Simulation summary

Within HSE, Rb2AgAlBr6 [Fm-3m] is found to have a computed band gap of 2.4 eV.
Within PET-OMat-S+D3(BJ) (machine-learned potential), monoclinic MgCd$_{2}$Cl$_{6}$ [C2/m] is found to have a lowest optical phonon at the zone centre (negative if imaginary) of 38.34 cm⁻¹.
Within PBEsol+SOC, DyYV2O8 [I-4m2] is found to have a net moment of 0.4 μB per atom.
Within rigid-ion Morse (force field), cubic Zn$_{4}$SiGeO$_{8}$ [F$\bar{4}$3m] is found to have a volume of 10 Å³ per atom.
rhombohedral HgIn$_{4}$Sb$_{4}$S [R3m] (under uniaxial strain of +2% in the [1$\bar{1}$00] direction, other dimensions fixed) was studied in HSE12, where its computed band gap equals 0.4 eV.
monoclinic MgTlInCl$_{4}$ [Cm] was studied in HSE (remark: doubtful: it includes the strain energy of another functional's geometry), where its energy of mixing from MgTl2Cl4 and MgIn2Cl4 in the C2/m structure equals 2.424 meV/atom.
Within GGA-PBEsol, LiBaSrCuO4 [Pmmm] (remark: doubtful: two programs disagree under PBEsol) is found to have a static permittivity of 21.
Within rMGGAC, hexagonal tricobalt nitride (ε_[0001] = -0.75%, uniaxial) is found to have a density of states within about 0.2 eV of the Fermi level of 0.830 states/eV per atom, a spin polarisation near the Fermi level of -71.03 % and a largest spin moment on one atom of 1.392 μB.
tetragonal ZrCoNiSi$_{2}$ [I$\bar{4}$m2] was studied in PBEsol+DMFT, where its largest lasting moment of a d shell in the paramagnet equals 0.389 μB, its largest instantaneous moment of a d shell equals 1.379 μB and its mass enhancement of the quasiparticles equals 1.476.
tetragonal Au$_{2}$ScBO$_{4}$ [I$\bar{4}$] was studied in AM05, where its density of states within about 0.2 eV of the Fermi level equals 0.245 states/eV per atom.
Within GGA-PBEsol, monoclinic HgMn$_{3}$STe$_{3}$ [C2] (remark: doubtful) is found to have a hole mass (harmonic mean over directions) of 0.991 m_e.
Within GGA-PBEsol, tetragonal RbLiWO$_{4}$ [I$\bar{4}$] (ε_[001] = -2.4%, uniaxial) is found to have a volume of 18 Å³ per atom.